DFT results

* CaPd2Si2 (space group I4/mmm, #139), (001) face, Si-terminated, with 2 Pd beneath: DFT-r2SCAN vacuum work function 4.60 eV
* La6PS5 (space group C2/m), (010) surface, ending in La2S2 over La2PS: r2SCAN+rVV10 mean tensile surface stress (τ11 + τ22)/2 1.0 N/m